Calculated properties

* amorphous InGaZnO₄ cooled from the melt at 270 K/ps, O atom (bonded to 1 In and 2 Ga; 3.95 Å from the defect) at an O vacancy (charge +2; the missing O was bonded to 2 In and 2 Zn; nearest metals Zn at 1.6 Å, Zn at 1.9 Å, In at 2.5 Å, In at 2.6 Å and Ga at 3.0 Å): DFT-r2SCAN (remark: not checked against measurements; a learned potential made the glass; includes a lasting rearrangement of the glass; without the cell's charged background, about 0.2 eV higher per unit of positive charge; with the core hole its sign may differ) initial-state O 1s binding-energy shift (relative to its element's mean in the defect-free film) -0.12 eV, initial-state O 1s binding-energy shift (relative to the same atom without the defect) 0.36 eV